A C atom (bonded to 3 H and N; C-N 1.45 Å; one of 3 alike) of intact adsorbed Hf(NEtMe)4 on amorphous SiO₂ surface with F at an areal density of 4.1 atoms/nm² (surface coverage 0.69 nm⁻²) was studied in PBEsol ΔSCF on r2SCAN+rVV10 geometries (remark: not checked against measurements; one small patch, and a learned potential made the glass; the surface is metastable, as it has a lower form), where its core-level C 1s binding-energy shift relative to C bonded to 3 H and N in gaseous Hf(NEtMe)4, a mean over 4 such atoms equals 0.50 eV.
Within HSE06 ΔSCF on r2SCAN+rVV10 geometries, a C atom (in CH3Cl2Si; bonded to 3 H and Si) of reacted SiMeCl3 (split into CH3Cl2Si (on Hf and O) and Cl (on Hf)) on pristine monoclinic HfO₂(1̄11) (surface coverage 0.76 nm⁻²) (remark: not checked against measurements; other products may be lower) is found to have a core-level C 1s binding-energy shift (relative to C bonded to 3 H and Si in gaseous SiMeCl3) of -0.73 eV.
A C atom (bonded to 3 H and Al; one of 2 alike) of intact adsorbed AlMe2(OiPr) on bare Ge(100), with buckled dimers (p(2×2)) (coverage 0.78 per nm²) was studied in HSE06 ΔSCF on r2SCAN+rVV10 geometries (remark: not checked against measurements), where its C 1s photoelectron binding-energy shift ΔEb, taking C bonded to 3 H and Al in gaseous Me2Al(O-i-Pr) as zero equals -1.65 eV.
A C atom (bonded to 3 H and C; one of 8 alike) of intact adsorbed Ta(NtBu)(NEt2)3 on bare Mo(110) (coverage 0.65 per nm²) was studied in PBEsol ΔSCF on r2SCAN+rVV10 geometries (remark: not checked against measurements; the hole is probably overscreened in this small cell; a charge-transfer final state, so the main line may lie higher), where its core-level C 1s binding-energy shift (relative to C bonded to 3 H and C in gaseous Ta(NtBu)(NEt2)3, a weighted mean over 9 such atoms, after adding the adsorbate-free surface's work function) equals 0.13 eV.
Within HSE06 ΔSCF on r2SCAN+rVV10 geometries, a C atom (in C2H6ClSi; bonded to 3 H and Si; one of 2 alike) of reacted SiMe3Cl (split into C2H6ClSi (on C) and CH3 (on C)) on (2×1)-reconstructed bare diamond(100) surface with unbuckled dimers (surface coverage 0.99 nm⁻²) (remark: not checked against measurements; other products may be lower) is found to have a ΔEB(C 1s) relative to C bound to one Si and 3 H in gaseous (CH3)3SiCl of -0.73 eV.
Within PBEsol ΔSCF on r2SCAN+rVV10 geometries, a C atom (bonded to 3 H and Si; one of 2 alike) of intact adsorbed SiMe2(NMe2)2 on clean Cu₂O(111) surface (surface coverage 0.81 nm⁻²) (remark: not checked against measurements; another termination may be more stable; the surface is metastable, as it has a lower form) is found to have a C 1s binding energy shift relative to C bonded to 3 H and one Si in gas-phase SiMe2(NMe2)2 of 0.09 eV.
Within HSE06 ΔSCF on r2SCAN+rVV10 geometries, a C atom (bonded to 3 H and Ga, and to Al of the surface; C-Ga 2.00 Å, C-surface Al 2.13 Å) of intact adsorbed GaMe3 on F/AlN(0001) at θ = 0.75 F per surface Al (surface coverage 1.00 nm⁻²) (remark: not checked against measurements; the slab has an unscreened polarization field; at best metastable, as a reacted form is lower; a bond of the surface opens) is found to have a C 1s core-level shift relative to C bonded to 3 H and Ga in gas-phase GaMe3 of 0.71 eV.
A C atom (in C2H5Al; bonded to 3 H and C) of the adsorbed product of the step O-H* + O-AlEt2* → (O)2AlEt* + C2H6 (earlier: AlEt3 monomer binds at O-H and loses Et as C2H6) on (0001)-oriented hexagonal La₂O₃ with a hydroxylated surface carrying 10.0 OH sites per nm² (surface coverage 0.83 nm⁻²) was studied in r2SCAN ΔSCF on r2SCAN+rVV10 geometries (remark: not checked against measurements; one of several forms of this termination; the surface is metastable, as it has a lower form; the product may have lower forms; a little less sure, as it converged slowly), where its C 1s binding energy shift relative to C bonded to 3 H and C in gas-phase AlEt3 equals -1.73 eV and its ΔEFS(C 1s) relative to C bonded to 3 H and C in gaseous Al(C2H5)3 equals -0.92 eV.
Within PBEsol ΔSCF on r2SCAN+rVV10 geometries, a C atom (in a molecule with no bond to the surface; bonded to 2 H and 2 C; one of 2 alike) of intact adsorbed BuOH on Si₃N₄(0001) (β phase, NH₂: 6.0 nm⁻², NH: 6.0 nm⁻²) (surface coverage 0.67 nm⁻²) (remark: not checked against measurements) is found to have a core-level C 1s binding-energy shift (relative to C bonded to 2 H and 2 C in gaseous BuOH, a mean over 2 such atoms) of -1.26 eV.
Within PBEsol ΔSCF on HSE06 geometries, a C atom (bonded to 1 C at 1.58 Å and 3 Si at 1.91 to 1.95 Å; 1.7 Å from the defect's centre; 3.2 Å into the 4H-SiC from the interface at the C face (000-1) of 4H-SiC) at a Si vacancy (charge +1; spin moment 1 μB; 3.8 Å into the 4H-SiC from the interface at the C face (000-1) of 4H-SiC) in a stack of SiO₂/4H-SiC stack with (0001) and (000-1) interfaces (remark: atoms' shifts narrowly missed their lab check; one small model of the interface; the mean of any spin-split line; atoms move off their sites) is found to have a C 1s XPS peak shift toward higher binding energy relative to the mean line inside defect-free 4H-SiC of 1.15 eV.
Within r2SCAN ΔSCF on r2SCAN+rVV10 geometries, a C atom (in C5H7O2; bonded to H and 2 C, and to Rh of the surface) of the adsorbed product of the step Cu(acac)2 → Cu(acac)* + acac* on adsorbate-free Rh (111) facet (surface coverage 1.01 nm⁻²) (remark: not checked against measurements; the product may have lower forms) is found to have a shift in C 1s core ionisation energy (binding energy plus adsorbate-free surface work function) relative to carbon attached to 4 H in CH₄ gas of -1.89 eV, a carbon 1s chemical shift (initial-state part, relative to carbon bonded to 4 H in CH₄ vapour, after adding the work function of the surface without adsorbates) of 2.28 eV and a final-state (FS) term of the C 1s CLS (ref. C bound to 4 H in CH₄ gas, adsorbate-free surface WF added) of -4.17 eV.
A C atom (bonded to H, 2 C and Hf; C-C 1.41 to 1.42 Å, C-Hf 2.53 Å; one of 5 alike) of intact adsorbed HfCp2Cl2 on monoclinic ZrO₂(1̄11) hydroxylated to 4.5 bridged OH groups/nm² (surface coverage 0.75 nm⁻²) was studied in PBEsol ΔSCF on r2SCAN+rVV10 geometries (remark: not checked against measurements; partly dissociated, with a bond stretched by over 18%; at best metastable, as a reacted form is lower; a bond of the surface opens), where its core-level C 1s binding-energy shift (relative to C bonded to H, 2 C and Hf in gaseous HfCp2Cl2) equals -1.34 eV.